{"formula": "Si(100)-(2×1) with Cl-Si-Si-Cl dimers versus OH-terminated amorphous SiO2 (4.1 groups/nm²)", "case": "initial uptake of Si2H6 with no inhibitor, precursor gas at 10 Pa", "xc": "transition-state theory on ωB97M-V//r²SCAN+rVV10 (no better than guessing on published processes)", "remark": "r2SCAN+rVV10 missed its lab check on sticking probabilities; first steps on ideal surfaces, not a film's selectivity; one patch of a glass that a learned potential made; the limits are for a further step that takes 1 s or no time; the slab has a lower form; this approach missed its lab check on selectivity; uptake on Cl-terminated Si is rough", "lower bound of the common logarithm of the Cl-terminated Si to SiO2 uptake-rate ratio at T = 400 °C": -6.3, "lower bound of the common logarithm of the Cl-terminated Si to SiO2 uptake-rate ratio at T = 500 °C": -5.3, "lower bound of the common logarithm of the Cl-terminated Si to SiO2 uptake-rate ratio at T = 600 °C": -4.6, "upper limit on the base-10 logarithm of the ratio of precursor uptake rates on chlorine-passivated silicon versus SiO2 at 400 °C": 0.1, "upper limit on the base-10 logarithm of the ratio of precursor uptake rates on chlorine-passivated silicon versus SiO2 at 500 °C": 0.2, "upper limit on the base-10 logarithm of the ratio of precursor uptake rates on chlorine-passivated silicon versus SiO2 at 600 °C": 0.3}